BEEF-vdW gives Al4AsSb3 in P3m1 a bulk elastic modulus of 51 GPa.
PBEsol predicts that Ni2Fe3MnGe2 in Fmmm has a bulk elastic modulus of 204 GPa.
SevenNet-0 (machine-learned potential) predicts that Pt8Ta in I4/mmm has a bulk elastic modulus of 235 GPa.
PBEsol gives GaCuS2 in Cc (remark: doubtful: it relaxed to a cell whose proportions differ from the given one's by over 8%) a bulk elastic modulus of 88 GPa. As measured, GaCuS2 (chalcopyrite, I-42d) has a bulk modulus of 97 GPa.